DFT results

AlIr₂O₆ in P321, (101̄0) facet / r2SCAN / surface energy γ 1.85 J m⁻²
NbVGaC in P-3m1 / r2SCAN / mean atomic volume 13.2 Å3/atom